Formula  System  Method  Remark  EB(Ir 4f7/2) (EF = 0, calibrated to one experimental line) [eV]  ΔBE(Ir 4f7/2) vs. the substrate peak [eV]
Ir(111)-(2×2) with 0.25 ML of O in fcc sites  surface Ir atom (bonded to 9 Ir, and to C of the adsorbate; 1.1 Å below the adsorbate-free surface's top heavy atom) beside reacted Co(CO)3(NO) (split into C2CoNO3 (on Ir) and CO (on Ir and O)), adsorbed at an areal density of 0.98/nm²  RPBE ΔSCF on r²SCAN+rVV10 geometries  its lab check passed, but had no case like this; other products may be lower  60.74  -0.07